compound; symmetry; case; theory; remark; result
SrMg2Bi2; P-3m1, #164; CB electrons; HSE06+SOC; -; "Seebeck coefficient at 300 K (doping 1e+18 per cm³) -174 μV/K; Seebeck coefficient at 300 K (doping 1e+19 per cm³) -168 μV/K; Seebeck coefficient at 300 K (doping 1e+20 per cm³) -120 μV/K; Seebeck coefficient at 300 K (doping 1e+21 per cm³) -37 μV/K"
NiGa2S4; C2, #5; at T = 300 K; r2SCAN; -; "lattice thermal conductivity (a) 3.9 W/(m K); lattice thermal conductivity (b) 3.9 W/(m K); lattice thermal conductivity (c) 4.8 W/(m K)"
Mg2TeS; R3m, #160; -; r2SCAN+rVV10 and r2SCAN; signs depend on the cell's orientation; "piezoelectric strain coefficient (d15) -5.8 pC/N; piezoelectric strain coefficient (d22) -2.7 pC/N; piezoelectric strain coefficient (d31) -2.2 pC/N; piezoelectric strain coefficient (d33) 5.6 pC/N"
InS; R3m, #160; -; r2SCAN+rVV10 and r2SCAN; -; "strongest infrared line 256 cm-1; strongest infrared line's intensity 414 km/mol; total infrared intensity 521 km/mol; highest polar longitudinal frequency 316 cm-1"